DFT results

- CaNiGe<sub>3</sub> (I4mm): r2SCAN modulus of elasticity in shear 39 GPa, Young modulus 103 GPa
- AgZn<sub>4</sub> (P2<sub>1</sub>/m): r2SCAN modulus of elasticity in shear 44 GPa, Young modulus 115 GPa
- MgNbFe<sub>4</sub> (F-43m): PBEsol modulus of elasticity in shear 97 GPa, Young modulus 248 GPa
- SrGeO<sub>3</sub> (strontium germanate) (P2<sub>1</sub>/c): r2SCAN modulus of elasticity in shear 32 GPa, Young modulus 83 GPa
- BaCuSiTe<sub>3</sub> (Pc): r2SCAN+rVV10 modulus of elasticity in shear 15 GPa, Young modulus 37 GPa
- Zr<sub>4</sub>Pt<sub>2</sub>N (Fd-3m): r2SCAN modulus of elasticity in shear 77 GPa, Young modulus 203 GPa
- HfCo<sub>3</sub>Si<sub>2</sub> (C2/m): r2SCAN modulus of elasticity in shear 109 GPa, Young modulus 275 GPa
- L21 Co<sub>2</sub>ZrAl: r2SCAN modulus of elasticity in shear 99 GPa, Young modulus 244 GPa
- AgSc<sub>5</sub>S<sub>8</sub> (C2/m): r2SCAN modulus of elasticity in shear 41 GPa, Young modulus 102 GPa
- Sr<sub>16</sub>HgCo<sub>7</sub>Te<sub>8</sub>O<sub>48</sub> (P-1): r2SCAN+U modulus of elasticity in shear 55 GPa, Young modulus 145 GPa
- ZrRh2Si2 (I4/mmm): r2SCAN modulus of elasticity in shear 104 GPa, Young modulus 266 GPa
- TaPd (P4/nmm): r2SCAN modulus of elasticity in shear 78 GPa, Young modulus 209 GPa
- Heusler LiPd<sub>2</sub>Ge: r2SCAN modulus of elasticity in shear 34 GPa, Young modulus 93 GPa
- ErTa<sub>2</sub>N<sub>4</sub> (Pnma): r2SCAN modulus of elasticity in shear 142 GPa, Young modulus 358 GPa
- Pd<sub>2</sub>S<sub>3</sub> (Cmcm): r2SCAN+rVV10 modulus of elasticity in shear 19 GPa, Young modulus 49 GPa
- Ca<sub>2</sub>PCl (R-3m): r2SCAN modulus of elasticity in shear 24.1 GPa, Young modulus 60.1 GPa
- NiGeSb (P2<sub>1</sub>/c): r2SCAN+rVV10 modulus of elasticity in shear 61 GPa, Young modulus 154 GPa
- Y<sub>3</sub>MgZn<sub>4</sub> (R-3m): r2SCAN+rVV10 modulus of elasticity in shear 37 GPa, Young modulus 94 GPa
- Tb5Ag2Bi (I4/mcm): r2SCAN modulus of elasticity in shear 22 GPa, Young modulus 60 GPa
- NbMo<sub>2</sub> (Fmmm): r2SCAN modulus of elasticity in shear 100 GPa, Young modulus 262 GPa
- MoAs<sub>2</sub>O<sub>6</sub> (Fmm2): r2SCAN+rVV10 modulus of elasticity in shear 42 GPa, Young modulus 102 GPa
- BaLa<sub>2</sub>O<sub>4</sub> (Pnma): r2SCAN modulus of elasticity in shear 42 GPa, Young modulus 109 GPa
- D022 niobium trialuminide: r2SCAN+rVV10 modulus of elasticity in shear 116 GPa, Young modulus 273 GPa
- Pd<sub>7</sub>Cu (Fm-3m): PBEsol modulus of elasticity in shear 59 GPa, Young modulus 161 GPa
- Ti<sub>8</sub>H (P-3m1): r2SCAN modulus of elasticity in shear 31 GPa, Young modulus 85 GPa
- Hf<sub>2</sub>GeN (P6<sub>3</sub>/mmc): PBEsol modulus of elasticity in shear 91 GPa, Young modulus 235 GPa
- SrMg<sub>5</sub> (Pmma): r2SCAN modulus of elasticity in shear 13 GPa, Young modulus 35 GPa
- MgIn2O4 (Imma): r2SCAN modulus of elasticity in shear 59 GPa, Young modulus 156 GPa
- GdYFe<sub>2</sub>O<sub>6</sub> (Pmc2<sub>1</sub>): r2SCAN modulus of elasticity in shear 86 GPa, Young modulus 225 GPa
- Mg<sub>5</sub>Ti<sub>13</sub>O<sub>30</sub> (Pm): r2SCAN modulus of elasticity in shear 76 GPa, Young modulus 201 GPa
- ScMgGa<sub>2</sub> (P4/mmm): r2SCAN modulus of elasticity in shear 61 GPa, Young modulus 143 GPa
- GdDy<sub>3</sub>Ni<sub>4</sub> (Pm): r2SCAN modulus of elasticity in shear 20 GPa, Young modulus 56 GPa